Calculations on BO₅Sr₃ in I4/mcm with r²SCAN yield a mean Bader basin volume V_Bader of Sr of 15.8 Å³, a mean Bader basin volume V_Bader of B of 1.2 Å³ and a mean Bader basin volume V_Bader of O of 14.0 Å³.
Calculations on Au₆BiGa in P4/mmm with r²SCAN yield a mean Bader basin volume V_Bader of Au of 20.9 Å³, a mean Bader basin volume V_Bader of Ga of 12.2 Å³ and a mean Bader basin volume V_Bader of Bi of 24.5 Å³.
Calculations on BaCl₆MnTl₂ in P2₁/c with r2SCAN+U+rVV10 yield a mean Bader basin volume V_Bader of Tl of 31.2 Å³, a mean Bader basin volume V_Bader of Ba of 26.8 Å³, a mean Bader basin volume V_Bader of Mn of 11.3 Å³ and a mean Bader basin volume V_Bader of Cl of 32.0 Å³.
With r²SCAN, we obtain for Ca2Pd3Zn in R-3m a mean Bader basin volume V_Bader of Ca of 13.7 Å³, a mean Bader basin volume V_Bader of Pd of 22.9 Å³ and a mean Bader basin volume V_Bader of Zn of 15.8 Å³.